Computed values

zinc-doped ZrO2 in the polar Pca2_1 phase, Zn on 3.12% of cation sites with compensating V_O on 1.56% of O sites ((001)-oriented film, ε = -2% (biaxial), one Zr31ZnO63 special quasirandom structure, monodomain, x1 along the long cell axis, x3 along P referenced to fluorite) was studied in r2SCAN+rVV10, where its clamped-ion elastic modulus C33 equals 429 GPa.
the gas-phase reaction Ru(C2H5)Cp(CO)2 + cyclo[NHSiH2NHSiH2] → Ru(cyclo[NSiH2NHSiH2])Cp(CO)2 + C2H6 (second reactant: a molecular model of a silazane ring of two Si; surface modeled: silicon nitride) was studied in transition-state theory with Eckart tunneling on r2SCAN-D4//ωB97X-D3(BJ) (remark: not checked against measurements; a structure keeps a stray imaginary mode), where its log10 of the high-pressure-limit rate constant (cm³ molecule⁻¹ s⁻¹) at 100 °C equals -41.6, its log10 of the high-pressure-limit rate constant (cm³ molecule⁻¹ s⁻¹) at 200 °C equals -36.1, its log10 of the high-pressure-limit rate constant (cm³ molecule⁻¹ s⁻¹) at 300 °C equals -32.5 and its log10 of the high-pressure-limit rate constant (cm³ molecule⁻¹ s⁻¹) at 400 °C equals -29.9.